First-principles data

Formula & Space group & Functional & Lowest optical phonon at the zone centre (negative if imaginary) [cm⁻¹] \\
\hline
ScSbSe3 & R3m & PET-OMAD-S (machine-learned potential) & 56.76 \\
In$_3$BN$_4$ & Pm & PBE & -484.3 \\